Computed values

HISS predicts that the Ag1 La1 Zn2(110) surface [Fm3̄m] (4.8 Å film) (remark: doubtful: it includes the strain energy of another functional's geometry) has a surface energy σ of 0.83 J/m^2.